First-principles data

Formula, Case, Method, Remark, Result
Sb solute at the Σ5(310)[001] STGB in fcc Cu, solute concentration at the boundary of 1 atom/0.81 nm², r²SCAN, not checked against measurements, "segregation energy to the free surface, referenced to a substitutional solute in bulk Cu, most favourable site on either fracture surface (negative favours segregation) -2.36 eV"
Ag at the coincidence interface of Cu(111) with Al-terminated α-Al2O3(0001), "one solute atom per 0.72 nm², matched at 13:4 surface cells, rotated by 13.9°, Al2O3 strained by -4.2% and -4.2%", r²SCAN, "not checked against measurements; an idealized interface, with no sites tried inside the Al2O3; the cell's two interfaces act on each other across the thin layer; the fracture surfaces are metastable", "surface segregation energy, substitutional solute in bulk Cu to the Cu fracture surface, negative if bound -1.00 eV"
Si at the coincidence interface of Cu(111) with Ti-terminated TiN(111), "one solute atom per 0.66 nm², matched at 4:3 surface cells, rotated by 30°, TiN strained by -2.4% and -2.4%", r²SCAN, "not checked against measurements; an idealized interface, with no sites tried inside the TiN; the conductor would break within itself first", "ΔE_seg^s, bulk Cu substitutional site → TiN fracture surface (negative if segregation is favored) -0.02 eV"
interfacial Co at coincident Cu(111)/Ru(0001), "one solute per 0.72 nm² of interface, lattice-matched at 13:12 surface cells with a 16.1° twist, mismatch strain of -2.7% and -2.7% taken up by Ru", r²SCAN, "not checked against measurements; an idealized interface, with no sites tried inside the Ru; the conductor would break within itself first", "surface segregation energy, substitutional solute in bulk Cu to the Cu fracture surface, negative if bound 0.01 eV"
"Sb at the Cu/β-Si₃N₄ coincidence phase boundary, (111) plane of Cu against (0001) plane of β-Si₃N₄", "1 solute per 0.50 nm², 9:1 surface unit cell match, twist angle 0°, Si₃N₄ strain -0.3% and -0.3%", r²SCAN, "not checked against measurements; an idealized interface, with no sites tried inside the Si3N4; the conductor would break within itself first; the fracture surfaces are metastable; includes a transfer of charge that parted faces wouldn't have", "ΔE_seg^s, bulk Cu substitutional site → Si₃N₄ fracture surface (negative if segregation is favored) -1.08 eV"
Ti at the coincidence-site-lattice (CSL) interface of Cu(111) and trigonal Ta₂N(0001) with Ta termination, "1 solute per 0.72 nm², 13:9 surface unit cell match, twist angle 13.9°, Ta₂N strain -1.2% and -1.2%", r²SCAN, "not checked against measurements; an idealized interface, with no sites tried inside the Ta2N; the conductor would break within itself first", "surface segregation energy, substitutional solute in bulk Cu to the Cu fracture surface, negative if bound -0.18 eV"
"Sn at the Cu/TaN coincidence phase boundary, (111) plane of Cu against the N-terminated (0001) plane of WC-type TaN", "1 solute per 0.66 nm², 4:3 surface unit cell match, twist angle 30°, TaN strain -0.6% and -0.6%", r²SCAN, "not checked against measurements; an idealized interface, with no sites tried inside the TaN; may not be fully relaxed; the fracture surfaces are metastable", "ΔE_seg^s, bulk Cu substitutional site → TaN fracture surface (negative if segregation is favored) -1.94 eV"
Ag at the coincidence interface of Cu(111) with bcc Ta(110), "one solute atom per 0.78 nm², matched at 14:10 surface cells, rotated by 10.2°, Ta strained by 3.1% and -2.7%", r²SCAN, "not checked against measurements; an idealized interface, with no sites tried inside the Ta; the conductor would break within itself first", "surface segregation energy, substitutional solute in bulk Cu to the Cu fracture surface, negative if bound -0.59 eV"
interfacial Al at coincident Cu(111)/Ti(0001), "one solute per 0.66 nm² of interface, lattice-matched at 4:3 surface cells with a 30° twist, mismatch strain of -0.6% and -0.6% taken up by Ti", r²SCAN, "not checked against measurements; an idealized interface, with no sites tried inside the Ti; the conductor would break within itself first", "FS segregation energy on the Ti side of the fracture (reference: substitutional solute in bulk Cu, negative = bound) 0.75 eV"
S at the coincidence interface of Cu(111) with two sheets of graphene, "one solute atom per 0.66 nm², matched at 12:13 surface cells, rotated by 16.1°, graphene strained by -1.5% and -1.5%", r²SCAN+rVV10, "not checked against measurements; an idealized interface, with no sites tried inside the graphene", "surface segregation energy, substitutional solute in bulk Cu to the Cu fracture surface, negative if bound -2.18 eV"
aluminum at the coherent interface between copper (111) and bilayer hexagonal BN, "1 solute per 0.66 nm², 1:1 surface unit cell match, twist angle 0°, BN strain 0.7% and 0.7%", r²SCAN+rVV10, "not checked against measurements; an idealized interface, with no sites tried inside the BN; may not be fully relaxed", "surface segregation energy, substitutional solute in bulk Cu to the Cu fracture surface, negative if bound -0.22 eV"
Mn at the coincidence interface of Cu(111) with Al-terminated wurtzite AlN(0001), "one solute atom per 0.72 nm², matched at 13:9 surface cells, rotated by 13.9°, AlN strained by -2.2% and -2.2%", r²SCAN, "not checked against measurements; an idealized interface, with no sites tried inside the AlN; the host has moments that may be an artifact; the conductor would break within itself first; includes a transfer of charge that parted faces wouldn't have", "ΔE_seg^s, bulk Cu substitutional site → AlN fracture surface (negative if segregation is favored) 0.38 eV"
Zn at the Cu(111)/α-quartz SiO₂(0001) coincidence interface with O-terminated SiO₂, "1 solute per 0.66 nm², 4:1 surface unit cell match, twist angle 0°, SiO₂ strain 2.8% and 2.8%", r²SCAN, "not checked against measurements; an idealized interface, with no sites tried inside the SiO2; the conductor would break within itself first; the bare oxygen-rich face may have a lower form", "surface segregation energy, substitutional solute in bulk Cu to the Cu fracture surface, negative if bound -0.38 eV"